* the aqueous oxidation of the Si-Si bond of SiF3-Si(GeH3)3 (a cluster model of SiGe) by H2O2, 3 further explicit waters, etchant at 1 mol/L, multistep oxidation: PBE0-D3(BJ)/SMD//B3LYP-D4 (remark: this method missed its lab check) Gibbs free energy of activation ΔG‡ at 25 °C for the greatest climb from the reactants or any previously reached minimum 50.5 kJ mol⁻¹, log10(k_Eyring/s⁻¹) per bond at 25 °C with 1 mol/L etchant 3.9
* SiH2I2* → SiH2I* + I* on Co/Si-terminated CoSi2(110): optB88-vdW//rev-vdW-DF2 (remark: not checked against measurements) ΔE of reaction with adsorbates at infinite separation -1.03 eV
* h-BN (space group P63/mmc), B on N's site next to N on B's site, at the measured lattice, charge +1, spin 1/2, about Cs symmetry, nucleus: B with 2 N at 1.38 to 1.41 Å and 1 B at 1.69 Å, 2.41 Å from the atom with the most spin: HSE06 (remark: in a test radical the isotropic part was over 25% off the all-electron value) isotropic component of the boron-11 hyperfine interaction -8.43 MHz, ¹¹B anisotropic hyperfine constant b (A∥ = a + 2b) -1.81 MHz
* ZnTe (F-43m) with a substitutional indium concentration of 1.1×10²¹ cm⁻³ (6.25% of the zinc sublattice), ordered neutral dopants, r2SCAN+rVV10 lattice parameters of the pristine host, spin-orbit coupling neglected: HSE06 on r2SCAN geometries (remark: not checked against measurements; its carriers are neither clearly free nor bound) calculated bandgap from the top of the filled bands to the bottom of the empty bands in the doped cell, on the sampled k-mesh 0.156 eV
* nickel monoaluminide (NiAl) (space group Pm-3m), lanthanum diffusion by exchange with a vacancy, Ni sublattice, paired with V_Ni, rich limits at the elemental references or the onset of spontaneous vacancy formation, other compounds not considered: PBEsol on r2SCAN geometries (remark: the same calculation in r2SCAN missed its lab check; may not be converged with the cell's size; diffusion in real samples may be far faster) activation energy for diffusion including vacancy formation in the nickel-rich limit 2.44 eV, activation energy for diffusion including vacancy formation in the aluminum-rich limit 1.32 eV
* lone aluminum adatom at an A step on Al(111) whose edge has indium in every second site: RPBE (remark: the same calculation in r2SCAN+rVV10 missed its lab check on metal adatoms; the adatom is metastable, as it's lower once it enters or rearranges the surface; the added element's arrangement is assumed) step-foot adsorption energy, E_ads = E(slab+atom) − E(slab) − E(atom) -2.865 eV
* hafnium zirconate (HfZrO4) (space group Pc), Cr_Hf defect, total magnetic moment 3 μB for q = -1 and 4 μB for q = -2: DD-r2SCAN (remark: the host also self-traps holes; such values missed their lab check) vertical emission energy for recombination of a valence band hole with the defect in charge state -2 3.14 eV, E_opt (vertical), hole photoionization to the valence band from charge -1 6.08 eV
* Hf0.75Zr0.25O2 in the tetragonal P42/nmc phase with 3.12% silicon substitution on the cation sublattice, zero pressure, one Hf23Zr8SiO64 SQS: r2SCAN+rVV10 (remark: not checked against measurements; the tetragonal cell is distorted, and is tetragonal only on average; the atoms moved further after the cell was relaxed, which leaves some stress) mean high-frequency relative permittivity 4.77